DFT results

monolayer phosphorene on In(001) by r2SCAN+rVV10 with HSE06 band edges (remark: this method failed a lab check: a barrier's change between two contacts, against spectra) => electron barrier height 0.313 eV, hole barrier height 1.20 eV
P-4m2 Ga2AsP(112) [zincblende (110)] with a F-43m AlSb(110) overlayer by r2SCAN+rVV10 => work of separation W_sep 0.853 J m⁻², shortest distance across the interface 2.41 Å, interface dipole barrier -0.0614 eV
Fddd TiSi2(111) with a Pnma Pt3Ge2(001) overlayer by r2SCAN+rVV10 => work of separation W_sep 2.45 J m⁻², shortest distance across the interface 2.30 Å, contact potential difference Φ(Pt3Ge2) − Φ(TiSi2) 0.300 eV
R-3m NaInSe2(10-14)/F-43m GaAs(110) interface by r2SCAN+rVV10 with HSE06 band edges => valence band offset ΔEv (positive if lower in GaAs) -1.56 eV, conduction band offset ΔEc (positive if lower in GaAs) -1.09 eV
Immm LiC(101)/C2/m In2Ge2O7(110) interface by r2SCAN+rVV10 with HSE06 band edges => valence band offset ΔEv (positive if lower in In2Ge2O7) 0.934 eV, conduction band offset ΔEc (positive if lower in In2Ge2O7) 1.70 eV
P-3m1 HfSe2(0001) with a Pm-3n Nb3Ge(111) overlayer by r2SCAN+rVV10 (remark: this method failed a lab check: work of separation) => work of separation W_sep 1.60 J m⁻²
Fm-3m Al(111) on P21/c Ba2Bi2O5(100) by r2SCAN+rVV10 with HSE06 band edges (remark: this method failed a lab check: a barrier's change between two metals on one substrate) => electron barrier height 0.447 eV, hole barrier height 2.28 eV
P4/nmm LaOCl(001)/Fd-3m Ge(100) interface by r2SCAN+rVV10 with HSE06 band edges => valence band offset ΔEv (positive if lower in Ge) -2.46 eV, conduction band offset ΔEc (positive if lower in Ge) 2.47 eV
R-3m CaCN2(01-12) contacted by P6_3/mmc Ta2GaC(0001) by r2SCAN+rVV10 with HSE06 band edges (remark: this method failed a lab check: a barrier's change between two metals on one substrate) => electron barrier height 1.88 eV, hole barrier height 2.97 eV
SnSe2/WSeTe van der Waals heterostructure by HSE06 with r2SCAN's spin-orbit shift (remark: unreliable, as it has next to no gap) => calculated bandgap of WSeTe 1.49 eV, calculated bandgap of SnSe2 1.45 eV
Ru2Si/InAlAs2(110) Schottky contact by r2SCAN with HSE06 band edges (remark: this method failed a lab check: a barrier's change between two contacts on one III–V crystal; this method failed a lab check: a barrier's change between two nitrides or other such compounds on Si or Ge) => electron barrier height 0.439 eV, hole barrier height 0.922 eV
Pm-3m FeNi3(100) with an Im-3m Li(100) overlayer by r2SCAN+rVV10 => work of separation W_sep 2.50 J m⁻², shortest distance across the interface 2.48 Å, contact potential difference Φ(Li) − Φ(FeNi3) -1.75 eV
P4/nmm AgLaOS(001) contacted by P6_3/mmc Pt2B(10-10) by r2SCAN+rVV10 with HSE06 band edges (remark: this method failed a lab check: a barrier's change between two metals on one substrate) => electron barrier height 1.72 eV, hole barrier height 0.670 eV
Fm-3m KF(100) on Pm-3m K3OI(100) by r2SCAN+rVV10 with HSE06 band edges => valence band offset ΔEv (positive if lower in K3OI) -5.14 eV, conduction band offset ΔEc (positive if lower in K3OI) 0.905 eV
Pnma GeSe(001) with a Fm-3m BaF2(111) overlayer by r2SCAN+rVV10 => work of separation W_sep 0.179 J m⁻², shortest distance across the interface 2.81 Å, interface dipole barrier -0.105 eV
Fm-3m CaF2(111) with a P6_3mc MgTe(10-10) overlayer by r2SCAN+rVV10 => work of separation W_sep 0.477 J m⁻², shortest distance across the interface 1.91 Å, interface dipole barrier 1.32 eV